Calculated properties

FrBiMnCl6 (P312) by HSE06 hybrid DFT -> magnitude of the largest Mn magnetic moment within atomic spheres 4.51 μB
C2H4K2N2O5 (No. 14) by r2SCAN+rVV10 -> stiffness matrix element C46 -1.7 GPa